Computed values

Compound & Symmetry & Method & Remark & Result \\
\hline
tetragonal CrNi2Al3 & P4/mmm & r2SCAN & not the ground state & volumetric mass density 5.546 g/cc; nearest-neighbor distance averaged over all atoms 2.511 Å; unit-cell parameter a 2.888 Å; c lattice constant 8.985 Å; mean Cr-site bond distance (CN = 14) 2.764 Å \\
tetragonal AgCo8 & I4/mmm & PBEsol & - & volumetric mass density 9.645 g/cc; nearest-neighbor distance averaged over all atoms 2.376 Å; unit-cell parameter a 7.515 Å; c lattice constant 3.532 Å; mean Ag-site bond distance (CN = 12) 2.583 Å \\